Relaxed structures from a DFT study of these cases:
- a 2-atom Au cluster on Si(111), with one CH3 on each top Si atom
- a single Au adatom on Si(111), with one CH3 on each top Si atom
- a 3-atom Au cluster on Si(111), with one CH3 on each top Si atom
- a 4-atom Au cluster on Si(111), with one CH3 on each top Si atom
- a 5-atom Au cluster on Si(111), with one CH3 on each top Si atom
- a 6-atom Au cluster on Si(111), with one CH3 on each top Si atom

They can include metastable forms and reference structures, such as a clean host or a free molecule. Learned potentials proposed many of the starting structures, and made any amorphous part.

A slab (AuC9H36Si54, net moment 0.4 μB), relaxed in r2SCAN+rVV10 with the first 27 atoms held:
100
Lattice="11.531 0 0 -5.7655 9.9861 0 0 0 29.4" pbc="T T F"
H 1.919 1.111 2
H 5.762 1.111 2
H 9.606 1.111 2
H -0.003 4.44 2
H 3.841 4.44 2
H 7.684 4.44 2
H -1.925 7.769 2
H 1.919 7.769 2
H 5.762 7.769 2
Si 1.919 1.111 3.496
Si 5.762 1.111 3.496
Si 9.606 1.111 3.496
Si -0.003 4.44 3.496
Si 3.841 4.44 3.496
Si 7.684 4.44 3.496
Si -1.925 7.769 3.496
Si 1.919 7.769 3.496
Si 5.762 7.769 3.496
Si 3.841 0.002 4.28
Si 7.684 0.002 4.28
Si 11.528 0.002 4.28
Si 1.919 3.33 4.28
Si 5.762 3.33 4.28
Si 9.606 3.33 4.28
Si -0.003 6.659 4.28
Si 3.841 6.659 4.28
Si 7.684 6.659 4.28
Si 3.838 0.015 6.623
Si 7.687 0.015 6.623
Si 11.528 0 6.619
Si 1.929 3.32 6.623
Si 5.762 3.33 6.629
Si 9.596 3.32 6.622
Si 3.853 6.654 6.623
Si 7.672 6.654 6.623
Si -0.003 6.659 6.669
Si -0.003 2.22 7.388
Si 3.846 2.223 7.414
Si 7.678 2.223 7.414
Si -1.966 5.523 7.408
Si 1.96 5.524 7.407
Si 5.762 5.543 7.414
Si -3.845 8.877 7.388
Si -0.003 8.925 7.411
Si 3.84 8.877 7.388
Si -0.003 2.174 9.728
Au -0.005 6.665 9.67
Si -3.885 8.899 9.727
Si 3.878 8.899 9.727
Si 3.837 2.219 9.767
Si 7.688 2.221 9.767
Si -2.09 5.449 9.773
Si 2.085 5.454 9.773
Si 5.761 5.551 9.767
Si -0.004 9.078 9.777
Si 1.917 1.107 10.545
Si 9.608 1.108 10.545
Si 5.762 7.769 10.545
Si 5.763 1.236 10.625
Si -0.008 4.329 10.573
Si 3.939 4.38 10.625
Si 7.583 4.381 10.625
Si -2.015 7.83 10.576
Si 2.013 7.822 10.575
C 9.611 1.101 12.45
C 5.766 7.776 12.45
C 1.911 1.106 12.45
C 5.757 1.16 12.524
C -0.006 4.396 12.475
C 3.882 4.422 12.523
C 7.65 4.411 12.524
C -1.958 7.791 12.477
C 1.957 7.784 12.476
H 1.296 0.294 12.842
H 8.994 0.289 12.837
H 2.922 0.982 12.841
H 10.621 0.974 12.841
H 1.514 2.046 12.838
H 9.215 2.04 12.841
H -0.449 5.329 12.827
H 1.384 6.923 12.827
H 5.153 6.963 12.841
H -0.927 7.717 12.829
H 6.778 7.65 12.838
H 5.369 8.714 12.841
H 5.163 0.31 12.865
H 6.771 1.041 12.911
H -0.583 3.569 12.892
H 3.274 3.603 12.912
H 1.009 4.335 12.873
H 8.682 4.321 12.868
H 7.244 5.347 12.91
H 3.445 5.361 12.867
H -2.51 6.937 12.874
H 2.963 7.712 12.893
H -2.393 8.701 12.896
H 1.489 8.685 12.879
H 5.332 2.066 12.958
H 7.076 3.589 12.953
H 4.881 4.337 12.951

A slab (AuC9H36Si54), relaxed in PBEsol with the first 27 atoms held:
100
Lattice="11.531 0 0 -5.7655 9.9861 0 0 0 29.4" pbc="T T F"
H 1.919 1.111 2
H 5.762 1.111 2
H 9.606 1.111 2
H -0.003 4.44 2
H 3.841 4.44 2
H 7.684 4.44 2
H -1.925 7.769 2
H 1.919 7.769 2
H 5.762 7.769 2
Si 1.919 1.111 3.496
Si 5.762 1.111 3.496
Si 9.606 1.111 3.496
Si -0.003 4.44 3.496
Si 3.841 4.44 3.496
Si 7.684 4.44 3.496
Si -1.925 7.769 3.496
Si 1.919 7.769 3.496
Si 5.762 7.769 3.496
Si 3.841 0.002 4.28
Si 7.684 0.002 4.28
Si 11.528 0.002 4.28
Si 1.919 3.33 4.28
Si 5.762 3.33 4.28
Si 9.606 3.33 4.28
Si -0.003 6.659 4.28
Si 3.841 6.659 4.28
Si 7.684 6.659 4.28
Si 3.834 0.015 6.621
Si 7.691 0.015 6.621
Si 11.528 0.003 6.621
Si 1.927 3.318 6.621
Si 5.762 3.33 6.627
Si 9.597 3.318 6.621
Si 3.856 6.658 6.621
Si 7.669 6.659 6.621
Si -0.003 6.659 6.656
Si -0.004 2.221 7.392
Si 3.845 2.224 7.408
Si 7.679 2.223 7.409
Si -1.974 5.522 7.408
Si 1.968 5.522 7.406
Si 5.763 5.544 7.408
Si -3.847 8.879 7.392
Si -0.003 8.934 7.405
Si 3.841 8.878 7.392
Au -0.003 6.654 9.4
Si -0.004 2.192 9.733
Si -3.872 8.893 9.733
Si 3.866 8.893 9.733
Si 3.834 2.216 9.758
Si 7.689 2.216 9.759
Si -2.094 5.45 9.782
Si 2.09 5.453 9.78
Si 5.763 5.557 9.759
Si -0.005 9.068 9.778
Si 1.914 1.11 10.543
Si 9.609 1.109 10.543
Si -1.985 7.802 10.549
Si 1.98 7.801 10.549
Si 5.763 7.774 10.543
Si 5.762 1.235 10.62
Si -0.003 4.371 10.551
Si 3.954 4.375 10.621
Si 7.571 4.374 10.622
C 1.909 1.118 12.448
C 9.607 1.1 12.448
C 5.77 7.777 12.448
C 5.752 1.165 12.52
C -0.007 4.447 12.453
C 3.896 4.414 12.521
C 7.633 4.401 12.52
C -1.915 7.776 12.451
C 1.919 7.758 12.451
H 1.248 0.331 12.845
H 8.953 0.302 12.833
H 2.922 0.944 12.844
H 10.621 0.932 12.843
H 1.554 2.088 12.832
H 9.242 2.061 12.844
H -0.424 5.404 12.805
H 1.305 6.915 12.804
H 5.119 6.981 12.844
H 6.788 7.609 12.834
H -0.878 7.661 12.803
H 5.409 8.739 12.841
H 5.117 0.334 12.865
H 6.769 1.005 12.91
H -0.627 3.633 12.864
H 3.249 3.612 12.908
H 7.016 3.595 12.949
H 1.012 4.343 12.86
H 8.67 4.262 12.868
H 3.494 5.379 12.87
H 7.266 5.364 12.909
H -2.514 6.948 12.864
H 2.934 7.635 12.861
H -2.31 8.722 12.857
H 1.494 8.688 12.86
H 5.359 2.099 12.951
H 4.901 4.286 12.952

A slab (AuC9H36Si54), relaxed in rev-vdW-DF2 with the first 27 atoms held:
100
Lattice="11.531 0 0 -5.7655 9.9861 0 0 0 29.4" pbc="T T F"
H 1.919 1.111 2
H 5.762 1.111 2
H 9.606 1.111 2
H -0.003 4.44 2
H 3.841 4.44 2
H 7.684 4.44 2
H -1.925 7.769 2
H 1.919 7.769 2
H 5.762 7.769 2
Si 1.919 1.111 3.496
Si 5.762 1.111 3.496
Si 9.606 1.111 3.496
Si -0.003 4.44 3.496
Si 3.841 4.44 3.496
Si 7.684 4.44 3.496
Si -1.925 7.769 3.496
Si 1.919 7.769 3.496
Si 5.762 7.769 3.496
Si 3.841 0.002 4.28
Si 7.684 0.002 4.28
Si 11.528 0.002 4.28
Si 1.919 3.33 4.28
Si 5.762 3.33 4.28
Si 9.606 3.33 4.28
Si -0.003 6.659 4.28
Si 3.841 6.659 4.28
Si 7.684 6.659 4.28
Si 3.835 0.016 6.632
Si 7.69 0.015 6.632
Si 11.528 0.003 6.632
Si 1.928 3.319 6.632
Si 5.762 3.33 6.639
Si 9.596 3.319 6.632
Si 3.856 6.657 6.632
Si 7.67 6.657 6.632
Si -0.003 6.659 6.673
Si -0.004 2.223 7.415
Si 3.845 2.224 7.434
Si 7.679 2.223 7.434
Si -1.974 5.521 7.43
Si 1.968 5.522 7.43
Si 5.763 5.543 7.434
Si -3.846 8.878 7.415
Si -0.004 8.934 7.428
Si 3.84 8.877 7.414
Au -0.003 6.654 9.493
Si -0.004 2.188 9.766
Si 3.837 2.217 9.795
Si 7.688 2.217 9.795
Si -2.099 5.448 9.814
Si 2.095 5.451 9.813
Si 5.763 5.555 9.795
Si -3.876 8.896 9.766
Si 3.87 8.895 9.765
Si -0.005 9.073 9.811
Si 1.915 1.11 10.583
Si 9.609 1.109 10.583
Si -0.004 4.357 10.602
Si -1.998 7.808 10.6
Si 1.993 7.807 10.601
Si 5.763 7.774 10.583
Si 5.762 1.234 10.665
Si 3.953 4.375 10.666
Si 7.572 4.375 10.666
C 1.912 1.117 12.499
C 9.607 1.105 12.498
C -0.003 4.438 12.513
C -1.928 7.774 12.511
C 1.924 7.769 12.513
C 5.768 7.773 12.498
C 5.754 1.157 12.575
C 3.888 4.42 12.576
C 7.643 4.408 12.573
H 1.261 0.325 12.9
H 5.136 0.314 12.922
H 8.961 0.305 12.887
H 10.62 0.946 12.895
H 2.925 0.952 12.896
H 1.55 2.081 12.889
H 9.236 2.062 12.892
H -0.602 3.615 12.932
H 8.682 4.293 12.915
H 1.017 4.358 12.917
H -0.437 5.386 12.863
H 3.466 5.376 12.923
H -2.507 6.932 12.918
H 1.324 6.919 12.867
H 5.125 6.973 12.891
H 6.784 7.612 12.886
H -0.89 7.678 12.863
H 2.936 7.668 12.932
H -2.342 8.706 12.925
H 1.48 8.691 12.917
H 5.4 8.729 12.895
H 6.772 1.014 12.968
H 5.346 2.079 13.015
H 3.254 3.609 12.967
H 7.047 3.593 13.01
H 4.89 4.312 13.018
H 7.258 5.362 12.961

A slab (Au3C9H36Si54), relaxed in r2SCAN+rVV10 with the first 27 atoms held:
102
Lattice="11.531 0 0 -5.7655 9.9861 0 0 0 29.4" pbc="T T F"
H 1.919 1.111 2
H 5.762 1.111 2
H 9.606 1.111 2
H -0.003 4.44 2
H 3.841 4.44 2
H 7.684 4.44 2
H -1.925 7.769 2
H 1.919 7.769 2
H 5.762 7.769 2
Si 1.919 1.111 3.496
Si 5.762 1.111 3.496
Si 9.606 1.111 3.496
Si -0.003 4.44 3.496
Si 3.841 4.44 3.496
Si 7.684 4.44 3.496
Si -1.925 7.769 3.496
Si 1.919 7.769 3.496
Si 5.762 7.769 3.496
Si 3.841 0.002 4.28
Si 7.684 0.002 4.28
Si 11.528 0.002 4.28
Si 1.919 3.33 4.28
Si 5.762 3.33 4.28
Si 9.606 3.33 4.28
Si -0.003 6.659 4.28
Si 3.841 6.659 4.28
Si 7.684 6.659 4.28
Si 3.845 0.005 6.626
Si 7.685 0.018 6.635
Si 1.903 3.314 6.639
Si 5.771 3.33 6.635
Si 9.605 3.311 6.63
Si 3.808 6.643 6.645
Si -0.007 6.654 6.64
Si 7.672 6.666 6.617
Si 5.763 9.938 6.596
Si -0.017 2.152 7.378
Si 3.843 2.227 7.404
Si -1.946 5.536 7.405
Si 5.751 5.554 7.398
Si -3.834 8.876 7.415
Si 0.003 8.879 7.404
Si 3.836 8.873 7.394
Si 7.688 2.232 7.465
Si 1.885 5.524 7.519
Au 0.351 4.609 9.46
Si 0.006 2.198 9.699
Si 3.842 2.26 9.746
Si -1.991 5.609 9.747
Si 5.826 5.619 9.732
Si 0.032 8.908 9.745
Si 3.941 9.022 9.723
Si 7.672 2.252 9.845
Si -3.792 8.921 9.766
Si 2.313 5.871 9.948
Si 5.808 7.833 10.543
Si 5.74 1.123 10.569
Si 1.933 1.163 10.553
Si 9.642 1.182 10.635
Si 4.02 4.429 10.641
Si -1.874 7.79 10.566
Si 2.043 8.053 10.615
Si 7.67 4.476 10.674
Au -1.367 3.797 11.431
Au 1.32 5.057 12.146
C 1.955 1.141 12.45
C 5.794 7.807 12.442
C 9.743 0.847 12.517
C 5.747 1.043 12.479
C 4.186 4.194 12.519
C -1.883 7.763 12.46
C 1.956 8.181 12.504
C 7.382 4.709 12.552
H 5.13 3.7 12.736
H 3.831 9.781 12.745
H 5.551 0.03 12.826
H 1.317 0.35 12.844
H 2.966 0.969 12.822
H 1.6 2.1 12.843
H 6.455 5.231 12.764
H -2.749 7.215 12.83
H 4.977 7.189 12.819
H -0.985 7.261 12.828
H 6.727 7.403 12.831
H 5.667 8.809 12.845
H 1.878 9.219 12.82
H 10.724 1.157 12.877
H 6.722 1.341 12.87
H 5 1.699 12.919
H 3.38 3.562 12.895
H 1.082 7.639 12.87
H -1.924 8.77 12.878
H 8.212 5.268 12.978
H 2.833 7.737 12.978
H 9.005 1.434 13.064
H 7.367 3.739 13.054
H 4.156 5.135 13.071
Si -0.401 4.288 13.453
H -1.518 5.866 14.966
C -1.167 4.835 15.082
H -2.025 4.216 15.351
H -0.44 4.822 15.896

A slab (Au4C9H36Si54), relaxed in r2SCAN+rVV10 with the first 27 atoms held:
103
Lattice="11.531 0 0 -5.7655 9.9861 0 0 0 29.4" pbc="T T F"
H 1.919 1.111 2
H 5.762 1.111 2
H 9.606 1.111 2
H -0.003 4.44 2
H 3.841 4.44 2
H 7.684 4.44 2
H -1.925 7.769 2
H 1.919 7.769 2
H 5.762 7.769 2
Si 1.919 1.111 3.496
Si 5.762 1.111 3.496
Si 9.606 1.111 3.496
Si -0.003 4.44 3.496
Si 3.841 4.44 3.496
Si 7.684 4.44 3.496
Si -1.925 7.769 3.496
Si 1.919 7.769 3.496
Si 5.762 7.769 3.496
Si 3.841 0.002 4.28
Si 7.684 0.002 4.28
Si 11.528 0.002 4.28
Si 1.919 3.33 4.28
Si 5.762 3.33 4.28
Si 9.606 3.33 4.28
Si -0.003 6.659 4.28
Si 3.841 6.659 4.28
Si 7.684 6.659 4.28
Si 3.88 0.042 6.606
Si 7.691 0.016 6.631
Si 1.902 3.321 6.631
Si 9.589 3.286 6.63
Si 7.694 6.63 6.612
Si 0.005 6.682 6.615
Si 3.829 6.671 6.629
Si 5.742 3.359 6.654
Si 5.762 9.964 6.67
Si -3.773 8.867 7.345
Si -0.013 2.197 7.427
Si -1.885 5.517 7.366
Si 1.902 5.546 7.379
Si 5.75 5.588 7.447
Si 0.005 8.899 7.415
Si 3.826 8.877 7.442
Si 3.823 2.24 7.464
Si 7.642 2.23 7.455
Au -2.595 7.893 9.214
Si -1.918 5.531 9.715
Si 1.811 5.567 9.692
Au -0.097 9.422 9.733
Si -0.141 2.199 9.768
Si 3.723 2.332 9.834
Si 7.628 2.299 9.823
Si 5.714 5.642 9.809
Si 3.682 8.867 9.773
Si -0.036 4.394 10.531
Si 9.485 1.086 10.58
Si 3.741 4.577 10.553
Si 7.669 4.555 10.561
Si -4.059 9.014 10.667
Si 1.788 1.346 10.765
Au 1.936 7.64 10.836
Si 5.49 7.797 10.767
Si 5.658 1.552 10.899
Au -0.832 7.155 11.361
Si -0.649 9.479 12.318
C -0.098 4.338 12.449
C 7.875 4.773 12.446
Si -2.672 8.432 12.438
C 9.495 1.062 12.475
C 3.651 4.699 12.46
C 1.8 1.628 12.65
H 5.882 3.348 12.587
H -3.019 5.648 12.599
C 5.186 7.673 12.643
C 5.816 2.267 12.664
H 2.928 5.474 12.721
H 8.731 0.358 12.821
H -0.353 3.332 12.784
H 10.458 0.725 12.86
H 9.287 2.046 12.897
H 1.665 2.666 12.934
H 3.343 3.762 12.918
H 8.366 3.919 12.912
H 0.865 4.617 12.879
H -0.846 5.016 12.86
H 4.606 4.985 12.895
H 4.152 7.403 12.853
H 6.936 4.951 12.968
Si 1.068 8.116 12.963
H 1.006 1.045 13.125
H 2.752 1.275 13.053
H 6.727 1.896 13.139
H 5.851 6.944 13.107
H 5.38 8.642 13.107
H 4.967 2.033 13.31
C -3.221 8.021 14.198
H -3.758 7.075 14.258
H -3.878 8.809 14.574
C 0.925 7.281 14.661
H 1.691 6.511 14.768
H -0.053 6.819 14.809
H -2.342 7.967 14.844
H 1.077 8.023 15.449

A slab (Au5C9H36Si54, net moment 0.5 μB), relaxed in r2SCAN+rVV10 with the first 27 atoms held:
104
Lattice="11.531 0 0 -5.7655 9.9861 0 0 0 29.4" pbc="T T F"
H 1.919 1.111 2
H 5.762 1.111 2
H 9.606 1.111 2
H -0.003 4.44 2
H 3.841 4.44 2
H 7.684 4.44 2
H -1.925 7.769 2
H 1.919 7.769 2
H 5.762 7.769 2
Si 1.919 1.111 3.496
Si 5.762 1.111 3.496
Si 9.606 1.111 3.496
Si -0.003 4.44 3.496
Si 3.841 4.44 3.496
Si 7.684 4.44 3.496
Si -1.925 7.769 3.496
Si 1.919 7.769 3.496
Si 5.762 7.769 3.496
Si 3.841 0.002 4.28
Si 7.684 0.002 4.28
Si 11.528 0.002 4.28
Si 1.919 3.33 4.28
Si 5.762 3.33 4.28
Si 9.606 3.33 4.28
Si -0.003 6.659 4.28
Si 3.841 6.659 4.28
Si 7.684 6.659 4.28
Si 0.003 0.001 6.612
Si 7.705 0.04 6.615
Si 1.898 3.324 6.647
Si 9.593 3.312 6.637
Si 0.023 6.679 6.591
Si 3.877 6.654 6.618
Si 7.66 6.653 6.638
Si -1.957 9.973 6.649
Si 5.74 3.308 6.655
Si -1.907 5.559 7.305
Si 0.023 8.903 7.328
Si -0.027 2.199 7.445
Si 3.811 2.205 7.45
Si 1.942 5.572 7.352
Si 3.851 8.882 7.372
Si 7.664 2.24 7.499
Si 5.765 5.509 7.482
Si -3.887 8.856 7.471
Si -1.847 5.584 9.602
Si 0.174 8.938 9.626
Si 2.026 5.699 9.661
Si 3.859 8.886 9.701
Si -0.059 2.113 9.796
Si 3.781 2.189 9.813
Si -3.989 8.841 9.836
Si 7.633 2.142 9.899
Si 5.654 5.511 9.871
Au 0.2 4.444 10.315
Au -1.798 7.937 10.283
Si 1.997 7.847 10.515
Si 5.669 1.018 10.617
Si 1.872 1.065 10.626
Si 3.681 4.411 10.62
Si 9.616 0.994 10.699
Si 5.616 7.76 10.711
Au 9.338 3.584 11.138
Au 7.773 6.317 11.097
Si 6.968 4.033 11.242
Au -0.546 6.331 12.266
C 1.954 7.93 12.412
C 5.544 0.622 12.476
C 1.842 1.076 12.521
C 3.301 4.509 12.489
C 9.741 0.81 12.598
H 2.259 4.825 12.595
C 5.367 7.733 12.61
H -0.68 9.62 12.567
H 0.927 7.893 12.807
H 2.368 8.878 12.755
H 1.012 0.47 12.885
H 2.767 0.666 12.929
H 1.707 2.092 12.896
H 2.507 7.114 12.872
H 4.351 7.969 12.909
H 4.259 9.801 12.922
H 6.525 0.583 12.952
H 4.93 1.332 13.026
H 10.481 1.518 12.966
H 5.329 3.25 13.02
H 3.401 3.544 12.982
C 6.338 3.635 12.979
H 3.937 5.225 13.009
H 5.608 6.737 12.977
H 8.789 1.074 13.061
H 6.055 8.426 13.096
Si -2.748 6.431 13.328
H 7.01 2.905 13.43
Si -1.63 4.439 13.364
H 6.383 4.55 13.572
H -3.075 8.61 14.488
H 0.102 3.125 14.59
C -3.049 7.565 14.804
C -0.816 3.645 14.87
H -1.492 2.91 15.315
H -4.014 7.332 15.262
H -0.576 4.396 15.625
H -2.271 7.446 15.56

A slab (Au6C9H36Si54), relaxed in r2SCAN+rVV10 with the first 27 atoms held:
105
Lattice="11.531 0 0 -5.7655 9.9861 0 0 0 29.4" pbc="T T F"
H 1.919 1.111 2
H 5.762 1.111 2
H 9.606 1.111 2
H -0.003 4.44 2
H 3.841 4.44 2
H 7.684 4.44 2
H -1.925 7.769 2
H 1.919 7.769 2
H 5.762 7.769 2
Si 1.919 1.111 3.496
Si 5.762 1.111 3.496
Si 9.606 1.111 3.496
Si -0.003 4.44 3.496
Si 3.841 4.44 3.496
Si 7.684 4.44 3.496
Si -1.925 7.769 3.496
Si 1.919 7.769 3.496
Si 5.762 7.769 3.496
Si 3.841 0.002 4.28
Si 7.684 0.002 4.28
Si 11.528 0.002 4.28
Si 1.919 3.33 4.28
Si 5.762 3.33 4.28
Si 9.606 3.33 4.28
Si -0.003 6.659 4.28
Si 3.841 6.659 4.28
Si 7.684 6.659 4.28
Si 0.009 0.003 6.624
Si 7.681 0.01 6.639
Si 1.917 3.321 6.631
Si 5.789 3.311 6.639
Si -1.914 3.351 6.647
Si 3.821 6.626 6.596
Si -3.848 6.669 6.63
Si -0.012 6.663 6.631
Si -1.917 9.984 6.628
Si 3.845 8.848 7.333
Si -0.012 2.22 7.433
Si 3.85 2.221 7.4
Si 1.899 5.54 7.413
Si 5.752 5.545 7.361
Si -1.935 5.573 7.427
Si -3.839 8.885 7.425
Si -0.001 8.874 7.43
Si 7.73 2.232 7.482
Si 3.83 8.716 9.639
Si 3.868 2.237 9.736
Si 5.643 5.595 9.673
Au -1.915 5.753 9.745
Si 0.036 2.168 9.781
Si 1.908 5.52 9.75
Si -0.03 8.846 9.774
Si -3.852 8.912 9.766
Si 7.75 2.11 9.859
Si 5.762 1.089 10.547
Si 3.813 4.443 10.544
Si 1.886 7.731 10.547
Si 5.791 7.75 10.536
Si 9.729 0.861 10.573
Si 1.964 1.125 10.55
Au 0.256 4.311 10.932
Au 7.22 4.385 10.875
Au -1.981 8.227 11.086
Au 9.441 3.169 11.571
C 5.726 1.126 12.43
C 1.939 1.204 12.442
C 3.79 4.457 12.445
C 5.833 7.545 12.415
C 2.039 7.804 12.439
C 9.836 0.452 12.45
Au -0.665 6.366 12.601
H 6.677 6.891 12.644
H 4.136 9.363 12.582
H 4.952 0.461 12.806
H 6.681 0.793 12.839
H 2.954 1.245 12.833
H 1.411 2.103 12.761
H 5.536 2.138 12.791
H 3.188 3.627 12.82
H 4.802 4.372 12.85
H 3.346 5.381 12.818
H 4.933 7.058 12.791
H 3.075 7.697 12.755
H 1.652 8.744 12.833
H 1.446 0.331 12.873
H 10.72 0.906 12.898
H 1.486 6.983 12.92
H 5.983 8.482 12.95
H 8.962 0.799 13.004
Si -0.87 4.197 13.416
Si 8.118 4.157 13.386
Si -2.296 7.963 13.435
H 7.644 1.901 14.441
H 3.456 0.244 14.582
Si -2.554 5.93 14.566
C 7.436 2.942 14.677
H 1.138 3.412 14.657
H -0.177 2.23 14.794
H 6.353 3.057 14.77
C 0.06 3.295 14.783
C -1.885 9.247 14.778
H -0.803 9.356 14.882
H 7.88 3.181 15.644
H -0.223 3.723 15.746
H -2.28 8.886 15.729
